monoclinic Zr8O2N3 [C2/m] by r²SCAN -> mass density 6.92 g/cc, energy above the convex hull of competing phases 49 meV/atom, atomisation energy per atom 6.84 eV atom⁻¹, N(E_F) 0.47 per eV per atom
hexagonal PtCs [P6_3/mmc] by r²SCAN -> cell volume per atom 37.1 Å^3/atom
monoclinic GaCu2S3 [Cc], Va_Cu^{0}, copper-rich environment by r2SCAN+rVV10 -> ΔE_f 1.62 eV
(111) tetragonal Bi2AgY surface [P4/nmm] by r2SCAN+rVV10 -> E_vac − E_F 4.12 eV